| formula | system | theory | remark | ionic polarization from formal charges [μC/cm²] |
|---|---|---|---|---|
| a (001) superlattice of perovskite BaTiO3 and BaSnO3 | 3 and 1 cation planes in turn, stress-free, space group Amm2, pseudocubic axes a ≤ b | LDA | not checked against measurements; the cell is polar, so this may be a frozen ferroelectric's response; its symmetry isn't settled | 16.9 |
| CaTiO₃ (perovskite, 8 f.u. cell, 1 Zn in place of Ti, 2 La in place of Ca) | lowest-energy config. found, stress = 0, SG P1, pseudocubic a ≤ b ≤ c | GGA-PBEsol | not checked against measurements; the perovskite cell's tilts and polarity may come from its cation order; the cell is polar, so this may be a frozen ferroelectric's response; includes local shifts around the defects | 9.7 |
| BaTiO₃ (perovskite, 8 f.u. cell, 4 Na in place of Ba, 4 Ta in place of Ti) | a single unstressed quasirandom cell of Cc symmetry, pseudocubic lattice parameters a ≤ b ≤ c | GGA-PBEsol | not checked against measurements; the cell is polar, so this may be a frozen ferroelectric's response; includes local shifts around the defects | 12.8 |
| perovskite (BaZrO₃)_8 cell with 1 O missing and Y occupying 2 of the Zr positions | lowest-energy configuration found, zero stress, Pmm2, pseudocubic axes a ≤ b ≤ c | LDA | not checked against measurements; the cell is polar, so this may be a frozen ferroelectric's response; includes local shifts around the defects | 2.6 |
| layered perovskite Sr₄Ti₃O₁₀ (Ruddlesden-Popper type) with Pb occupying 4 of the Sr sites in every 2 formula units | most stable ordering found, fully relaxed to zero stress, space group P1, a ≤ b in the undistorted Ruddlesden-Popper cell | r2SCAN+rVV10 | not checked against measurements; the cell is polar, so this may be a frozen ferroelectric's response; its symmetry isn't settled; includes local shifts around the defects | 4.9 |